Relaxed structures from a DFT study of interstitial O at the Ga core of the 90° Shockley partial in GaAs (F-43m)

They can include metastable forms and reference structures, such as a clean host or a free molecule. Learned potentials proposed many of the starting structures, and made any amorphous part.

The host after the guest has left (288 As and 288 Ga atoms), relaxed in r2SCAN:
576
Lattice="19.6274 -19.6999 0.0151 21.968 19.6999 -0.0305 0 0 16.0337" pbc="T T T"
Ga 17.99 -12.71 0.008
As 10.972 -10.274 0.015
As 17.961 -10.251 0.01
As 24.878 -10.228 0.005
Ga 20.279 -9.433 0.011
As 20.311 -6.978 0.019
As 27.199 -6.982 0.011
Ga 22.628 -6.152 0.016
Ga 29.502 -6.181 0.024
Ga 8.595 -6.146 0.012
Ga 15.693 -6.146 0.007
As 8.511 -3.679 0.013
As 15.817 -3.685 0.006
As 22.736 -3.702 0.025
As 29.541 -3.742 0.015
Ga 3.823 -2.873 0.001
Ga 18.182 -2.871 0.015
Ga 25.052 -2.863 0.011
As 3.517 -0.41 0.021
As 18.503 -0.426 0.014
As 25.306 -0.422 0.035
Ga 20.833 0.418 0.003
As 28.126 2.812 0.011
As 35.441 2.818 -0.013
As 7.643 2.931 -0.008
As 21.139 2.866 0.015
As 14.376 3.013 0.029
Ga 23.479 3.694 0.012
Ga 9.882 3.833 -0.002
Ga 16.663 3.761 0.027
As 30.588 6.062 0.013
As 16.721 6.193 0.019
As 23.584 6.154 0.007
Ga 32.919 6.927 -0.013
Ga 12.153 7.018 0.003
Ga 19.018 6.996 0.009
Ga 25.916 6.967 0.008
As 12.138 9.439 -0.003
As 19.031 9.441 0.003
As 25.946 9.431 -0.003
Ga 14.439 10.225 0.028
Ga 28.273 10.242 0.002
Ga 21.329 10.265 -0.006
As 21.288 12.721 -0.019
As 28.246 12.713 -0.014
Ga 16.691 13.476 -0.017
Ga 23.589 13.542 -0.021
Ga 7.935 0.485 0.057
Ga 30.539 3.555 0.053
As 14.408 12.656 0.053
Ga 31.844 -3.008 0.157
Ga 13.889 0.635 0.315
As 32.354 -0.618 0.585
Ga 11.678 0.631 1.423
As 34.67 -0.598 1.713
As 12.251 -3.591 1.885
Ga 39.313 0.433 1.948
As 10.983 2.95 1.948
As 22.006 19.277 1.947
As 16.985 -16.817 1.994
Ga 19.282 -15.981 2.002
As 19.168 -13.53 2.006
As 26.046 -13.485 1.993
Ga 14.456 -12.756 2.009
Ga 21.469 -12.706 2.007
As 14.457 -10.27 2.009
As 21.435 -10.254 2.011
As 28.306 -10.233 2.002
Ga 30.619 -9.484 2.014
Ga 9.811 -9.412 2.022
Ga 16.789 -9.438 2.017
Ga 23.736 -9.422 2.013
As 30.606 -7.066 2.013
As 16.827 -6.968 2.028
As 23.764 -6.975 2.017
As 9.826 -6.914 2.013
Ga 19.165 -6.155 2.025
Ga 26.07 -6.159 2.012
Ga 12.176 -6.078 1.956
As 5.032 -3.674 2.014
As 19.283 -3.696 2.039
As 26.154 -3.71 2.013
Ga 35.099 -3.003 1.978
Ga 21.621 -2.863 2.029
Ga 28.462 -2.91 2.015
Ga 14.692 -2.814 1.999
As 28.684 -0.454 1.951
As 21.876 -0.412 2.045
Ga 4.658 0.436 2.039
Ga 24.21 0.429 2.019
As 4.238 2.879 1.99
As 17.726 2.867 2.028
As 24.614 2.869 2.022
Ga 34.136 3.55 1.987
Ga 20.032 3.697 2.026
Ga 26.998 3.67 2.015
Ga 6.478 3.782 1.978
Ga 13.228 3.846 2.001
As 27.076 6.14 2.016
As 34.09 6.058 1.983
As 20.135 6.152 2.014
As 13.28 6.258 2.022
Ga 29.432 6.918 2.024
Ga 8.699 7.046 1.97
Ga 15.59 6.997 2.023
Ga 22.445 6.983 2.012
As 15.59 9.427 2.024
As 22.477 9.442 2.001
As 29.46 9.414 2.004
Ga 17.881 10.247 2.008
Ga 24.791 10.266 2
As 17.84 12.691 1.995
As 24.764 12.73 1.988
Ga 20.124 13.524 1.987
Ga 27.08 13.559 1.992
As 20.02 15.976 1.967
Ga 22.296 16.816 1.964
Ga 32.892 -6.282 2.096
Ga 7.347 -2.8 2.05
As 15.211 -0.402 2.087
Ga 17.502 0.412 2.057
As 31.687 2.744 2.102
As 32.852 -3.858 2.182
As 7.044 -0.336 2.161
Ga 30.962 0.365 2.34
As 11.784 -0.377 3.696
Ga 35.719 0.402 3.814
Ga 11.181 -2.766 3.931
As 38.113 -0.428 3.883
As 20.436 -16.821 4.005
Ga 22.719 -15.982 4.011
As 15.671 -13.545 4.007
As 22.614 -13.535 4.011
Ga 17.99 -12.717 4.009
Ga 24.899 -12.701 4.011
As 10.976 -10.277 4.019
As 17.965 -10.257 4.016
As 24.862 -10.262 4.016
Ga 27.155 -9.455 4.011
Ga 13.296 -9.403 4.008
Ga 20.283 -9.435 4.017
As 20.319 -6.98 4.024
As 27.154 -7.03 4.018
As 13.318 -6.911 3.996
Ga 29.466 -6.318 4.016
Ga 15.672 -6.117 4.033
Ga 22.636 -6.15 4.022
Ga 8.668 -6.019 4.019
As 29.447 -3.911 4.002
As 36.241 -3.759 3.996
As 22.748 -3.697 4.027
As 8.696 -3.502 4.019
Ga 3.784 -2.881 4.002
Ga 18.151 -2.855 4.046
Ga 25.068 -2.873 4.019
As 3.45 -0.423 3.98
As 25.313 -0.42 4.02
Ga 1.132 0.427 3.973
Ga 27.632 0.383 3.95
As 28.135 2.817 4.039
As 35.416 2.847 3.97
As 14.295 2.876 3.981
As 21.148 2.87 4.034
As 7.577 3.011 3.988
Ga 16.595 3.687 4.023
Ga 23.484 3.704 4.024
Ga 37.745 3.694 3.961
Ga 9.852 3.838 3.956
As 16.691 6.137 4.021
As 23.593 6.166 4.018
As 9.848 6.26 3.959
Ga 32.931 6.924 3.997
Ga 12.143 7.04 4.021
Ga 18.992 6.962 4.017
Ga 25.926 6.987 4.013
As 19.018 9.413 4.007
As 12.133 9.459 4.019
As 25.967 9.457 4.003
Ga 14.447 10.206 4.033
Ga 21.316 10.247 4.005
Ga 28.3 10.286 4
As 21.277 12.702 3.991
As 28.305 12.775 3.989
Ga 16.692 13.493 4.001
Ga 23.575 13.527 3.988
As 23.462 15.983 3.972
Ga 18.857 16.82 3.958
As 15.767 -3.649 4.054
As 18.482 -0.41 4.12
Ga 14.077 0.404 4.084
Ga 20.821 0.422 4.08
Ga 30.563 3.584 4.105
As 30.589 6.079 4.055
As 14.428 12.628 4.054
Ga 31.666 -3.045 4.187
Ga 8.081 0.624 4.251
As 31.141 -0.642 4.674
Ga 10.305 0.618 5.328
As 28.877 -0.614 5.8
As 34.819 -0.472 5.868
Ga 39.247 0.418 5.907
As 10.945 2.935 5.919
As 21.972 19.282 5.933
As 16.956 -16.826 6.002
Ga 19.26 -15.991 6.007
As 19.155 -13.536 6.016
As 26.041 -13.487 6.025
Ga 14.5 -12.709 6.014
Ga 21.459 -12.712 6.016
As 21.428 -10.259 6.024
As 14.479 -10.236 6.01
As 28.308 -10.237 6.013
Ga 30.613 -9.461 6.038
Ga 9.812 -9.412 6.021
Ga 16.809 -9.424 6.02
Ga 23.73 -9.431 6.021
As 16.847 -6.962 6.024
As 23.756 -6.985 6.029
As 30.604 -7.039 6.043
As 9.824 -6.916 6.018
Ga 19.183 -6.15 6.031
Ga 26.064 -6.188 6.03
Ga 12.166 -6.064 6.017
As 4.996 -3.71 5.997
As 19.307 -3.695 6.038
As 26.131 -3.745 6.032
As 12.219 -3.573 6.022
Ga 28.438 -3.015 5.999
Ga 21.65 -2.863 6.04
Ga 35.083 -2.935 5.981
Ga 7.294 -2.822 5.99
As 6.737 -0.406 6.02
Ga 4.462 0.427 6.014
Ga 24.293 0.43 6.049
As 4.226 2.886 6
As 17.696 2.864 6.037
As 24.616 2.877 6.034
Ga 13.237 3.731 5.986
Ga 20.018 3.689 6.032
Ga 26.981 3.684 6.021
Ga 34.229 3.671 6.014
Ga 6.48 3.779 6.002
As 20.124 6.147 6.025
As 34.152 6.14 5.998
As 13.261 6.175 6.005
As 27.075 6.15 6.02
Ga 8.702 7.034 5.972
Ga 15.565 6.961 6.021
Ga 22.439 6.973 6.02
Ga 29.419 6.958 6.033
As 15.583 9.394 6.028
As 22.47 9.432 6.011
As 29.453 9.439 6.011
Ga 17.874 10.224 6.008
Ga 24.784 10.25 6.007
As 17.842 12.668 5.993
As 24.749 12.71 5.993
Ga 20.118 13.526 5.99
Ga 27.063 13.531 5.985
As 20.011 15.983 5.968
Ga 22.287 16.822 5.97
Ga 32.906 -6.286 6.066
As 32.873 -3.86 6.112
Ga 14.631 -2.789 6.08
As 21.96 -0.416 6.061
Ga 17.314 0.423 6.117
As 31.906 2.806 6.109
As 14.924 -0.339 6.235
Ga 32.562 0.409 6.337
As 10.174 -0.388 7.631
Ga 10.805 -2.782 7.922
As 38.235 -0.437 7.948
Ga 35.922 0.369 7.871
Ga 9.862 3.814 7.91
As 20.423 -16.821 8.015
Ga 22.706 -15.981 8.008
As 15.675 -13.536 8.021
As 22.617 -13.529 8.021
Ga 17.991 -12.709 8.025
Ga 24.897 -12.666 8.016
As 10.979 -10.261 8.029
As 17.966 -10.248 8.029
As 24.878 -10.227 8.027
Ga 13.306 -9.417 8.019
Ga 20.284 -9.428 8.03
Ga 27.183 -9.423 8.023
As 20.324 -6.971 8.038
As 27.205 -6.98 8.035
As 13.344 -6.936 8.005
Ga 29.512 -6.185 8.047
Ga 8.589 -6.142 8.019
Ga 15.695 -6.14 8.033
Ga 22.644 -6.144 8.038
As 36.241 -3.792 7.967
As 8.499 -3.679 8.004
As 15.816 -3.681 8.04
As 22.77 -3.688 8.044
As 29.562 -3.736 8.043
Ga 3.796 -2.887 8.006
Ga 18.182 -2.867 8.048
Ga 25.101 -2.86 8.046
As 3.406 -0.433 8.024
As 25.506 -0.42 7.983
Ga 1.075 0.419 8.005
Ga 7.893 0.433 7.967
Ga 27.916 0.4 7.987
As 28.189 2.849 7.999
As 35.441 2.814 8.001
As 7.63 2.898 7.976
As 21.139 2.866 8.041
As 14.359 3.002 8.024
Ga 23.481 3.695 8.041
Ga 37.744 3.702 7.991
Ga 16.647 3.756 8.035
As 30.6 6.1 8.026
As 9.84 6.234 7.968
As 16.709 6.188 8.033
As 23.583 6.153 8.028
Ga 32.937 6.945 8.004
Ga 12.142 7.007 8
Ga 19.007 6.993 8.026
Ga 25.917 6.959 8.029
As 12.132 9.431 8.015
As 19.022 9.437 8.02
As 25.945 9.424 8.015
Ga 14.441 10.198 8.028
Ga 28.271 10.241 8.018
Ga 21.32 10.26 8.012
As 14.418 12.622 8.046
As 21.276 12.714 7.999
As 28.242 12.709 7.998
Ga 16.692 13.469 7.99
Ga 23.576 13.532 7.995
As 23.464 15.989 7.98
Ga 18.857 16.8 7.973
As 18.503 -0.421 8.071
Ga 20.845 0.417 8.056
Ga 30.594 3.612 8.069
Ga 31.882 -3.024 8.169
Ga 13.893 0.622 8.307
As 32.452 -0.634 8.573
Ga 11.617 0.678 9.26
As 34.713 -0.626 9.742
As 12.209 -3.544 9.901
As 10.989 2.976 9.886
Ga 6.483 3.77 9.94
As 16.976 -16.821 10.018
Ga 19.273 -15.982 10.022
As 19.165 -13.53 10.026
As 26.045 -13.496 10.009
Ga 14.465 -12.747 10.027
Ga 21.466 -12.703 10.024
As 14.464 -10.262 10.026
As 21.44 -10.251 10.03
As 28.308 -10.253 10.025
Ga 30.611 -9.479 10.032
Ga 9.814 -9.412 10.037
Ga 16.796 -9.432 10.036
Ga 23.742 -9.416 10.033
As 30.599 -7.058 10.046
As 16.838 -6.963 10.047
As 23.778 -6.967 10.038
As 9.824 -6.915 10.02
Ga 19.177 -6.15 10.044
Ga 26.087 -6.144 10.039
Ga 12.163 -6.047 9.976
As 4.998 -3.706 10.024
As 26.201 -3.694 10.047
Ga 35.124 -3.036 9.987
Ga 7.321 -2.891 10.046
Ga 21.652 -2.856 10.048
Ga 14.659 -2.82 10.023
As 6.899 -0.43 10.01
As 21.983 -0.411 10.045
As 28.853 -0.442 10.048
Ga 4.525 0.431 10.008
Ga 24.367 0.412 10.022
Ga 39.274 0.425 9.977
As 4.232 2.884 10
As 17.706 2.87 10.043
As 24.647 2.864 10.031
Ga 27.03 3.645 10.048
Ga 34.148 3.569 10.004
Ga 20.021 3.696 10.044
Ga 13.235 3.859 9.993
As 27.091 6.123 10.026
As 34.104 6.073 10
As 20.125 6.151 10.031
As 13.275 6.266 10.027
Ga 29.44 6.923 10.048
Ga 8.707 7.018 9.978
Ga 15.587 7.001 10.037
Ga 22.438 6.977 10.031
As 15.584 9.429 10.042
As 22.468 9.436 10.019
As 29.461 9.416 10.021
Ga 17.875 10.248 10.024
Ga 24.783 10.253 10.016
As 17.832 12.692 10.012
As 24.748 12.714 10.003
Ga 20.116 13.525 10.004
Ga 27.064 13.531 10.004
As 20.007 15.977 9.985
Ga 22.283 16.815 9.983
As 21.97 19.273 9.986
Ga 32.906 -6.334 10.085
As 19.306 -3.69 10.057
Ga 28.522 -2.891 10.071
As 15.132 -0.401 10.134
Ga 17.45 0.419 10.096
As 31.722 2.793 10.104
As 32.901 -3.932 10.153
Ga 31.187 0.39 10.345
As 11.502 -0.314 11.699
As 38.093 -0.431 11.923
Ga 35.693 0.392 11.869
Ga 9.929 3.778 11.923
As 20.44 -16.82 12.024
Ga 22.721 -15.977 12.024
As 15.669 -13.549 12.026
As 22.617 -13.531 12.029
Ga 17.987 -12.718 12.029
Ga 24.903 -12.699 12.025
As 10.978 -10.274 12.036
As 17.967 -10.259 12.033
As 24.872 -10.257 12.034
Ga 13.296 -9.399 12.02
Ga 20.286 -9.435 12.035
Ga 27.167 -9.443 12.029
As 20.329 -6.979 12.04
As 27.172 -7.013 12.043
As 13.317 -6.903 12.004
Ga 29.47 -6.238 12.047
Ga 8.658 -6.061 12.029
Ga 15.674 -6.115 12.049
Ga 22.646 -6.143 12.042
As 36.237 -3.767 12.028
As 22.776 -3.692 12.044
As 8.675 -3.548 12.02
Ga 3.783 -2.894 12.021
Ga 11.122 -2.761 11.962
As 3.45 -0.432 12.015
As 25.425 -0.418 12.05
Ga 1.121 0.425 12.004
Ga 7.557 0.653 12.026
As 35.404 2.842 11.995
As 14.267 2.895 11.995
As 21.151 2.866 12.04
As 7.608 3.037 11.996
Ga 16.587 3.691 12.041
Ga 23.495 3.69 12.037
Ga 37.734 3.688 11.985
As 16.681 6.144 12.041
As 9.85 6.212 11.981
As 23.595 6.154 12.027
Ga 32.934 6.927 12.015
Ga 12.14 7.034 12.03
Ga 18.987 6.964 12.034
Ga 25.93 6.97 12.025
As 19.012 9.415 12.025
As 25.965 9.443 12.015
As 12.126 9.454 12.035
Ga 21.311 10.247 12.022
Ga 28.296 10.271 12.019
As 21.271 12.704 12.01
As 28.293 12.758 12.004
Ga 16.684 13.488 12.022
Ga 23.571 13.524 12.005
As 23.457 15.981 11.991
Ga 18.85 16.818 11.982
As 29.517 -3.828 12.072
As 15.765 -3.646 12.065
Ga 31.797 -3.015 12.129
Ga 18.152 -2.854 12.053
Ga 25.101 -2.858 12.055
As 18.488 -0.409 12.119
Ga 27.797 0.341 12.136
Ga 13.946 0.436 12.095
Ga 20.848 0.417 12.06
As 28.162 2.81 12.071
Ga 30.572 3.58 12.128
As 30.598 6.078 12.073
Ga 14.442 10.205 12.055
As 14.418 12.626 12.08
As 31.431 -0.68 12.451
Ga 10.89 0.659 13.802
Ga 39.249 0.417 13.939
As 16.956 -16.825 14.022
Ga 19.263 -15.993 14.026
As 19.157 -13.537 14.035
As 26.051 -13.487 14.038
Ga 14.492 -12.716 14.029
Ga 21.46 -12.711 14.036
As 21.432 -10.258 14.041
As 14.475 -10.243 14.021
As 28.315 -10.246 14.028
Ga 9.811 -9.42 14.04
Ga 16.805 -9.43 14.035
Ga 23.733 -9.423 14.035
As 16.846 -6.969 14.036
As 23.765 -6.976 14.047
As 9.82 -6.923 14.038
Ga 19.181 -6.155 14.041
Ga 26.071 -6.153 14.046
Ga 12.164 -6.077 14.026
As 5.009 -3.704 14.018
As 19.306 -3.701 14.042
As 12.216 -3.58 14.022
Ga 7.332 -2.885 14.003
Ga 21.646 -2.867 14.042
Ga 35.085 -2.933 14.021
Ga 28.458 -2.829 14.041
As 34.847 -0.475 13.951
As 21.955 -0.421 14.048
Ga 4.534 0.436 14.011
Ga 24.284 0.419 14.035
As 4.245 2.888 14.011
As 17.691 2.866 14.049
As 24.623 2.868 14.045
As 10.982 3.041 13.994
Ga 20.019 3.686 14.039
Ga 26.993 3.682 14.048
Ga 34.203 3.658 14.038
Ga 13.308 3.791 14.029
As 20.126 6.146 14.037
As 27.074 6.149 14.037
As 34.144 6.13 14.017
As 13.272 6.216 14.029
Ga 8.715 7.021 13.995
Ga 15.581 6.987 14.048
Ga 22.442 6.97 14.031
As 22.472 9.431 14.024
As 29.453 9.43 14.03
Ga 17.879 10.235 14.029
Ga 24.788 10.249 14.019
As 17.841 12.676 14.017
As 24.754 12.713 14.007
Ga 20.118 13.532 14.011
Ga 27.071 13.53 14.005
As 20.012 15.988 13.992
Ga 22.291 16.824 13.994
As 21.985 19.284 13.971
Ga 30.613 -9.452 14.053
As 30.603 -7.03 14.057
Ga 32.901 -6.264 14.095
As 32.871 -3.845 14.139
As 26.174 -3.714 14.062
Ga 14.627 -2.782 14.087
As 28.977 -0.468 14.096
As 6.898 -0.419 14.063
Ga 17.292 0.427 14.107
As 31.888 2.775 14.131
Ga 6.493 3.782 14.051
Ga 29.421 6.946 14.053
As 15.584 9.418 14.057
As 14.868 -0.322 14.228
Ga 32.552 0.37 14.285
As 10.211 -0.44 15.838
Ga 27.651 0.356 15.925
Ga 35.948 0.384 15.914
As 20.438 -16.822 16.027
Ga 22.721 -15.986 16.037
As 15.673 -13.534 16.037
As 22.623 -13.532 16.036
Ga 24.9 -12.666 16.037
Ga 13.302 -9.433 16.03
Ga 27.181 -9.42 16.031
As 13.345 -6.954 16.012
As 36.236 -3.788 16.007
Ga 10.845 -2.863 15.962
As 38.247 -0.438 15.984
Ga 1.148 0.424 16.013
Ga 37.742 3.707 16.009
As 9.849 6.249 16.005
As 23.487 16.001 15.996
Ga 18.855 16.799 16.002
